At the r2SCAN+U level, Li2TiV3O8 (R-3m) shows a Ti 3d partial density of states at the Fermi level per eV per Ti atom of 0.025, a V 3d partial density of states at the Fermi level per eV per V atom of 0.30 and an O 2p partial density of states at the Fermi level per eV per O atom of 0.037.
According to r2SCAN+rVV10, Ba3PdP (P21/c) has a Ba 5d partial density of states at the Fermi level per eV per Ba atom of 0.41, a Pd 4d partial density of states at the Fermi level per eV per Pd atom of 0.049 and a P 3p partial density of states at the Fermi level per eV per P atom of 0.18.
According to r²SCAN, Fe3Pd12Al (P4/mmm) has a Fe 3d partial density of states at the Fermi level per eV per Fe atom of 0.31, a Pd 4d partial density of states at the Fermi level per eV per Pd atom of 0.47 and an Al 3p partial density of states at the Fermi level per eV per Al atom of 0.13.
According to r²SCAN, Pt2SnSb (Pmma) has a Pt 5d partial density of states at the Fermi level per eV per Pt atom of 0.30, a Sn 5s partial density of states at the Fermi level per eV per Sn atom of 0.11, a Sn 5p partial density of states at the Fermi level per eV per Sn atom of 0.39, a Sb 5s partial density of states at the Fermi level per eV per Sb atom of 0.090 and a Sb 5p partial density of states at the Fermi level per eV per Sb atom of 0.38.
At the r²SCAN level, Rh2VGe (Cmcm) shows a Rh 4d partial density of states at the Fermi level per eV per Rh atom of 0.48, a V 3d partial density of states at the Fermi level per eV per V atom of 1.20, a Ge 4s partial density of states at the Fermi level per eV per Ge atom of 0.031 and a Ge 4p partial density of states at the Fermi level per eV per Ge atom of 0.16.
According to r²SCAN, La15Mg4Al (P4/mmm) has a La 5d partial density of states at the Fermi level per eV per La atom of 1.19, a La 4f partial density of states at the Fermi level per eV per La atom of 0.13 and an Al 3p partial density of states at the Fermi level per eV per Al atom of 0.45.
At the r²SCAN level, Hf2ZrNiPd3As4 (Pm) shows a Hf 5d partial density of states at the Fermi level per eV per Hf atom of 0.11, a Zr 4d partial density of states at the Fermi level per eV per Zr atom of 0.18, a Ni 3d partial density of states at the Fermi level per eV per Ni atom of 0.14, a Pd 4d partial density of states at the Fermi level per eV per Pd atom of 0.053, an As 4s partial density of states at the Fermi level per eV per As atom of 0.003 and an As 4p partial density of states at the Fermi level per eV per As atom of 0.058.
According to r²SCAN, BaFe2Ga3 (Cmcm) has a Ba 5d partial density of states at the Fermi level per eV per Ba atom of 0.52, a Fe 3d partial density of states at the Fermi level per eV per Fe atom of 0.94, a Ga 4s partial density of states at the Fermi level per eV per Ga atom of 0.024 and a Ga 4p partial density of states at the Fermi level per eV per Ga atom of 0.21.
According to r²SCAN, Mg5Au4Al (P4/mmm) has an Au 5d partial density of states at the Fermi level per eV per Au atom of 0.050 and an Al 3p partial density of states at the Fermi level per eV per Al atom of 0.46.
According to r²SCAN, MnAu2Zn6 (C2/m) has a Mn 3d partial density of states at the Fermi level per eV per Mn atom of 0.52, an Au 5d partial density of states at the Fermi level per eV per Au atom of 0.072 and a Zn 3d partial density of states at the Fermi level per eV per Zn atom of 0.007.
At the r²SCAN level, Fr2RaZn3F12 (R-3m) shows a Ra 6d partial density of states at the Fermi level per eV per Ra atom of 0.008, a Zn 3d partial density of states at the Fermi level per eV per Zn atom of 0.40 and a F 2p partial density of states at the Fermi level per eV per F atom of 0.23.
At the r2SCAN+rVV10 level, Cs3Pu3SbS8 (R-3m) shows a Pu 6d partial density of states at the Fermi level per eV per Pu atom of 0.035, a Pu 5f partial density of states at the Fermi level per eV per Pu atom of 2.92, a Sb 5s partial density of states at the Fermi level per eV per Sb atom of 0.014, a Sb 5p partial density of states at the Fermi level per eV per Sb atom of 0.004 and a S 3p partial density of states at the Fermi level per eV per S atom of 0.037.
According to r²SCAN, Sc3Ag2Sn4 (C2/m) has a Sc 3d partial density of states at the Fermi level per eV per Sc atom of 0.64, an Ag 4d partial density of states at the Fermi level per eV per Ag atom of 0.050, a Sn 5s partial density of states at the Fermi level per eV per Sn atom of 0.026 and a Sn 5p partial density of states at the Fermi level per eV per Sn atom of 0.34.
According to r²SCAN, Ti3PdO (I4/mcm) has a Ti 3d partial density of states at the Fermi level per eV per Ti atom of 0.93, a Pd 4d partial density of states at the Fermi level per eV per Pd atom of 0.28 and an O 2p partial density of states at the Fermi level per eV per O atom of 0.033.
At the r²SCAN level, HfAl2 (I41/amd) shows a Hf 5d partial density of states at the Fermi level per eV per Hf atom of 0.44 and an Al 3p partial density of states at the Fermi level per eV per Al atom of 0.10.
According to r²SCAN, Sc5Sb2 (Cmcm) has a Sc 3d partial density of states at the Fermi level per eV per Sc atom of 1.11, a Sb 5s partial density of states at the Fermi level per eV per Sb atom of 0.005 and a Sb 5p partial density of states at the Fermi level per eV per Sb atom of 0.062.